Compound, Space group, System, Functional, Remark, Result
Cd3GeI8, #166, -0.5% biaxial strain in the (0001) plane, rVV10, without LO-TO splitting, highest-frequency Γ mode without LO–TO splitting 144 cm^-1
L21 AlFeCo2, -, +1.5% uniaxial strain along [111], SevenNet-0 (machine-learned potential), -, volume 11.7 Å^3/atom
GaAgZr6, #200, -, r2SCAN, -, lattice parameter a 5.515 Å; volumetric mass density 7.175 g/cc; nearest-neighbor distance averaged over all atoms 2.839 Å
scheelite strontium tungstate, #88, +0.75% uniaxial strain along [110], PBEsol, -, calculated E_gap 4.42 eV
CsCl-type InRh, #221, -1.6% biaxial strain in the (110) plane, HISS, without LO-TO splitting, highest-frequency Γ mode without LO–TO splitting 205 cm^-1
Mg2Sb2S4BrCl, Cm, -, B3LYP+SOC, -, calculated minimum direct band gap 2.964 eV
GaMn2B6, #166, on the lattice of Al2GaB6, PBEsol, -, net spin moment 0.60 μB per atom
NbTe2Br2, #2, -, rVV10, -, volume 30.1 Å^3/atom
indium phosphate (InPO4), #141, -, r2SCAN, -, harmonic average of the effective mass of holes over crystal directions 4.301 m_0; G_Hill 68.37 GPa; Hill-averaged Young's modulus 180.0 GPa; c11 263.2 GPa; c12 44.18 GPa
In2Zn2Ag2TeSe5, #1, -, HSE06, -, ΔEf -0.61 eV/atom
LaMg2Sr, #123, -, vdW-DF3-opt2, -, volume 32.7 Å^3/atom
InCdPTe, #160, -, r2SCAN, -, volumetric mass density 5.336 g/cc; nearest-neighbor distance averaged over all atoms 2.620 Å; lattice parameter a 4.344 Å; c-axis length 22.04 Å; mean Te-site bond distance (CN = 4) 2.813 Å